Task: estimate the hybrid DFT (HSE06) result for orthorhombic ZnHg₂SSe₂ (Cmc2₁, #36) (lattice parameters set to CdHg₂SSe₂ values).
Answer: calculated Eg 0.59 eV

Q: What does DFT (r2SCAN) give for orthorhombic Mo₂RhNi (Pmmm, #47)?
A: The density of states N(E) averaged over approximately EF ± 0.2 eV is 0.760 states/eV per atom, the average band velocity magnitude at EF is 3.586 10⁵ m/s, the direction-averaged Drude plasma frequency is 5.361 eV and the ρ0λ averaged over transport directions is 9.306 10⁻¹⁶ Ω m².

Q: What does DFT (r2SCAN) give for hexagonal LaSeF (P6₃/mmc, #194)?
A: The volume is 21.2 Å^3/atom.

Task: estimate the PET-OMat-S (machine-learned potential) result for KPN2 (Fd-3m) (on the lattice of RbPN2).
Answer: lowest ω_opt(Γ) (< 0 if imaginary) -173.0 cm^-1

Task: estimate the DFT-PBEsol result for orthorhombic Ca₂VO₃ (Immm, #71) (remark: doubtful).
Answer: hole conductivity effective mass (directional harmonic mean) 3.474 mₑ

Task: estimate the DFT-PBEsol result for Hg8SSe7 (P3m1).
Answer: bulk elastic modulus 52 GPa

Task: estimate the DFT (r2SCAN) result for tetragonal Li₂RbPSe₄ (I4̄2m, #121).
Answer: electron band mass 0.59 mₑ

Task: estimate the HISS result for tetragonal CdCo₃Al₂ (P4/mmm, #123).
Answer: density of states N(E) averaged over approximately EF ± 0.2 eV 0.189 states/eV per atom